Simulation summary

| Compound | Method | Remark | Result |
|---|---|---|---|
| single Co adatom on one layer of pseudomorphic Cu on Rh(111) | DFT (PBEsol) | not checked against measurements; the added element's arrangement is assumed | lowest hopping diffusion barrier 0.077 eV; adatom–substrate atom exchange barrier 0.195 eV |
| individual Cl atom on the (110) surface of Ag | DFT (PBEsol) | the same calculation in r2SCAN+rVV10 missed its lab check on barriers | lowest hopping diffusion barrier 0.034 eV; surface migration energy by the hopping mechanism, second easiest direction 0.034 eV |